Calculated properties

Q: What does r2SCAN give for CsAs3O8 in C2/c?
A: The maximum phonon wavenumber is 895 1/cm, the highest LO phonon frequency at Γ is 895 1/cm, the ⟨ωph⟩ is 416 1/cm, the first-moment Debye temperature is 798 K, the maximum phonon gap width Δω_max is 29 1/cm and the zero-point energy correction is 77.4 meV atom⁻¹.

Task: estimate the r2SCAN+U result for Y2CoMnO6 in P21/c.
Answer: maximum phonon wavenumber 660 1/cm, highest LO phonon frequency at Γ 642 1/cm, ⟨ωph⟩ 350 1/cm, first-moment Debye temperature 671 K, maximum phonon gap width Δω_max 0 1/cm and zero-point energy correction 65.0 meV atom⁻¹

Task: estimate the r2SCAN result for CaLuO(BO3) in Pnma.
Answer: maximum phonon wavenumber 1374 1/cm, highest LO phonon frequency at Γ 1374 1/cm, ⟨ωph⟩ 447 1/cm, first-moment Debye temperature 857 K, maximum phonon gap width Δω_max 257 1/cm and zero-point energy correction 83.1 meV atom⁻¹

Q: What does r2SCAN give for Sm3Sb5O12 in I-43m?
A: The maximum phonon wavenumber is 707 1/cm, the highest LO phonon frequency at Γ is 696 1/cm, the ⟨ωph⟩ is 303 1/cm, the first-moment Debye temperature is 581 K, the maximum phonon gap width Δω_max is 18 1/cm and the zero-point energy correction is 56.3 meV atom⁻¹.

Task: estimate the r2SCAN+rVV10 result for CuInHfTe3 in Cmcm (remark: has imaginary modes; may be too low, without LO-TO splitting).
Answer: maximum phonon wavenumber 185 1/cm

Q: What does r2SCAN+rVV10 give for Hg2ZnTe3 in Cc (remark: may be too low, without LO-TO splitting)?
A: The maximum phonon wavenumber is 181 1/cm.

Q: What does r2SCAN give for NaPrSe₂O₈ in #2?
A: The maximum phonon wavenumber is 955 1/cm, the highest LO phonon frequency at Γ is 955 1/cm, the ⟨ωph⟩ is 375 1/cm, the first-moment Debye temperature is 718 K, the maximum phonon gap width Δω_max is 313 1/cm and the zero-point energy correction is 69.7 meV atom⁻¹.

Task: estimate the r2SCAN result for ZnYAsO in #166.
Answer: maximum phonon wavenumber 586 1/cm, highest LO phonon frequency at Γ 585 1/cm, ⟨ωph⟩ 214 1/cm, first-moment Debye temperature 410 K, maximum phonon gap width Δω_max 49 1/cm and zero-point energy correction 39.7 meV atom⁻¹

Task: estimate the r2SCAN result for SrTa2O6 in P4/mmm.
Answer: maximum phonon wavenumber 994 1/cm, highest LO phonon frequency at Γ 992 1/cm, ⟨ωph⟩ 335 1/cm, first-moment Debye temperature 642 K, maximum phonon gap width Δω_max 58 1/cm and zero-point energy correction 62.2 meV atom⁻¹

Task: estimate the r2SCAN result for CuGaTiSe3 in Cmcm (remark: has imaginary modes; may be too low, without LO-TO splitting).
Answer: maximum phonon wavenumber 284 1/cm

Task: estimate the r2SCAN result for CsAgN₂O₆ in #12.
Answer: maximum phonon wavenumber 1516 1/cm, highest LO phonon frequency at Γ 1516 1/cm, ⟨ωph⟩ 473 1/cm, first-moment Debye temperature 908 K, maximum phonon gap width Δω_max 480 1/cm and zero-point energy correction 88.0 meV atom⁻¹

Task: estimate the r2SCAN result for NbBa₂Li₃N₄ in #15.
Answer: maximum phonon wavenumber 820 1/cm, highest LO phonon frequency at Γ 816 1/cm, ⟨ωph⟩ 322 1/cm, first-moment Debye temperature 619 K, maximum phonon gap width Δω_max 89 1/cm and zero-point energy correction 60.0 meV atom⁻¹

Task: estimate the r2SCAN result for TiIn₂MgO₆ in #146.
Answer: maximum phonon wavenumber 709 1/cm, highest LO phonon frequency at Γ 707 1/cm, ⟨ωph⟩ 358 1/cm, first-moment Debye temperature 686 K, maximum phonon gap width Δω_max 37 1/cm and zero-point energy correction 66.5 meV atom⁻¹

Task: estimate the r2SCAN+U result for MnFeTi2O6 in P1.
Answer: maximum phonon wavenumber 741 1/cm, highest LO phonon frequency at Γ 739 1/cm, ⟨ωph⟩ 361 1/cm, first-moment Debye temperature 692 K, maximum phonon gap width Δω_max 0 1/cm and zero-point energy correction 67.0 meV atom⁻¹

Q: What does r2SCAN give for ordered Mg₀.₅Zn₀.₅SiO₃ in #15?
A: The maximum phonon wavenumber is 1128 1/cm, the highest LO phonon frequency at Γ is 1128 1/cm, the ⟨ωph⟩ is 481 1/cm, the first-moment Debye temperature is 923 K, the maximum phonon gap width Δω_max is 65 1/cm and the zero-point energy correction is 89.5 meV atom⁻¹.

Task: estimate the r2SCAN+U result for cobalt orthovanadate (Co₃V₂O₈) in #36.
Answer: maximum phonon wavenumber 918 1/cm, highest LO phonon frequency at Γ 911 1/cm, ⟨ωph⟩ 379 1/cm, first-moment Debye temperature 727 K, maximum phonon gap width Δω_max 163 1/cm and zero-point energy correction 70.4 meV atom⁻¹

Q: What does r2SCAN give for Lu₂CuS₂O₁₄Te₂ in #2?
A: The maximum phonon wavenumber is 1231 1/cm, the highest LO phonon frequency at Γ is 1228 1/cm, the ⟨ωph⟩ is 425 1/cm, the first-moment Debye temperature is 815 K, the maximum phonon gap width Δω_max is 227 1/cm and the zero-point energy correction is 79.0 meV atom⁻¹.

Q: What does r2SCAN give for Ca3Al2As4 in Pnnm?
A: The maximum phonon wavenumber is 372 1/cm, the highest LO phonon frequency at Γ is 368 1/cm, the ⟨ωph⟩ is 186 1/cm, the first-moment Debye temperature is 358 K, the maximum phonon gap width Δω_max is 0 1/cm and the zero-point energy correction is 34.7 meV atom⁻¹.

Q: What does r2SCAN+rVV10 give for thallium tetrachloroaurate (TlAuCl₄) in #15?
A: The maximum phonon wavenumber is 363 1/cm, the highest LO phonon frequency at Γ is 358 1/cm, the ⟨ωph⟩ is 146 1/cm, the first-moment Debye temperature is 281 K, the maximum phonon gap width Δω_max is 124 1/cm and the zero-point energy correction is 27.2 meV atom⁻¹.

Task: estimate the r2SCAN result for La2YSbO7 in Imma.
Answer: maximum phonon wavenumber 743 1/cm, ⟨ωph⟩ 317 1/cm, first-moment Debye temperature 608 K, maximum phonon gap width Δω_max 0 1/cm, zero-point energy correction 59.0 meV atom⁻¹ and mass-specific isochoric heat capacity at 298 K 0.367 J/g·K

Task: estimate the r2SCAN result for WRu3 in P-6m2.
Answer: maximum phonon wavenumber 241 1/cm, ⟨ωph⟩ 168 1/cm, first-moment Debye temperature 322 K, maximum phonon gap width Δω_max 0 1/cm, zero-point energy correction 31.2 meV atom⁻¹ and mass-specific isochoric heat capacity at 298 K 0.193 J/g·K

Task: estimate the r2SCAN+rVV10 result for niobium triselenide (NbSe₃) in #11.
Answer: maximum phonon wavenumber 318 1/cm, ⟨ωph⟩ 170 1/cm, first-moment Debye temperature 325 K, maximum phonon gap width Δω_max 0 1/cm, zero-point energy correction 31.6 meV atom⁻¹ and mass-specific isochoric heat capacity at 298 K 0.284 J/g·K

Q: What does r2SCAN give for TaCuS₃ in #62?
A: The maximum phonon wavenumber is 433 1/cm, the highest LO phonon frequency at Γ is 433 1/cm, the ⟨ωph⟩ is 224 1/cm, the first-moment Debye temperature is 430 K, the maximum phonon gap width Δω_max is 31 1/cm and the zero-point energy correction is 41.7 meV atom⁻¹.

Q: What does r2SCAN give for BeGeAsP in #24?
A: The maximum phonon wavenumber is 581 1/cm, the highest LO phonon frequency at Γ is 581 1/cm, the ⟨ωph⟩ is 300 1/cm, the first-moment Debye temperature is 575 K, the maximum phonon gap width Δω_max is 114 1/cm and the zero-point energy correction is 55.7 meV atom⁻¹.

Q: What does r2SCAN give for Zn₂K₂Si₈O₁₉ in #5?
A: The maximum phonon wavenumber is 1231 1/cm, the highest LO phonon frequency at Γ is 1231 1/cm, the ⟨ωph⟩ is 493 1/cm, the first-moment Debye temperature is 946 K, the maximum phonon gap width Δω_max is 75 1/cm and the zero-point energy correction is 91.7 meV atom⁻¹.

Task: estimate the r2SCAN+rVV10 result for SnGa₂CdAs₄ in #121 (remark: may be too low, without LO-TO splitting).
Answer: maximum phonon wavenumber 258 1/cm

Q: What does r2SCAN give for KCu₃O₁₀As₂ in #12 (remark: has imaginary modes; may be too low, without LO-TO splitting)?
A: The maximum phonon wavenumber is 875 1/cm.

Task: estimate the r2SCAN+U result for CrO₅P in #62.
Answer: maximum phonon wavenumber 1181 1/cm, highest LO phonon frequency at Γ 1175 1/cm, ⟨ωph⟩ 505 1/cm, first-moment Debye temperature 969 K, maximum phonon gap width Δω_max 280 1/cm and zero-point energy correction 94.0 meV atom⁻¹

Task: estimate the r2SCAN+U result for MnRbF₄ in #14.
Answer: maximum phonon wavenumber 701 1/cm, highest LO phonon frequency at Γ 695 1/cm, ⟨ωph⟩ 248 1/cm, first-moment Debye temperature 476 K, maximum phonon gap width Δω_max 48 1/cm and zero-point energy correction 46.2 meV atom⁻¹

Task: estimate the r2SCAN result for TiBaTeO₆ in #163.
Answer: maximum phonon wavenumber 723 1/cm, highest LO phonon frequency at Γ 723 1/cm, ⟨ωph⟩ 371 1/cm, first-moment Debye temperature 711 K, maximum phonon gap width Δω_max 37 1/cm and zero-point energy correction 68.9 meV atom⁻¹

Task: estimate the r2SCAN+U result for HfMnO₄ in #13.
Answer: maximum phonon wavenumber 786 1/cm, ⟨ωph⟩ 400 1/cm, first-moment Debye temperature 767 K, maximum phonon gap width Δω_max 0 1/cm, zero-point energy correction 74.3 meV atom⁻¹ and mass-specific isochoric heat capacity at 298 K 0.364 J/g·K

Task: estimate the r2SCAN result for Bi13O20 in I23.
Answer: maximum phonon wavenumber 649 1/cm, ⟨ωph⟩ 249 1/cm, first-moment Debye temperature 477 K, maximum phonon gap width Δω_max 37 1/cm, zero-point energy correction 46.3 meV atom⁻¹ and mass-specific isochoric heat capacity at 298 K 0.232 J/g·K